CrNbCN (R3m) by PET-OMat-S (machine-learned potential) -> volume per atom 10.1 Å³ per atom
Mg$_2$Sc$_3$Hf (P4/mmm, tetragonal) by LDA -> electronic DOS in a window of about ±0.4 eV centered on the Fermi energy 1.111 states/eV per atom
Rb$_4$IrO$_4$ (C2/m, monoclinic) by HSE06 -> a 9.783 Å, b-axis length 6.540 Å, lattice constant c 6.479 Å, crystallographic density D$_x$ 5.035 g cm⁻³, mean nearest-neighbour (NN) spacing 2.318 Å, angle between the a and c axes of the conventional cell 107.9 deg
Sr$_2$Au$_3$Zn$_4$Al (C222, orthorhombic), $\mathrm{Ga_{Au}}$ (5-fold site), 1 in 9 by N12 -> electronic DOS in a window of about ±0.4 eV centered on the Fermi energy 0.439 states/eV per atom